DFT results

rev-vdW-DF2 gives AlO_ads on molybdenum (321) a shortest bond from adsorbate Al to surface Mo of 2.64 Å, a shortest bond from adsorbate O to surface Mo of 2.08 Å and a Al-O bond length within the adsorbate of 1.83 Å.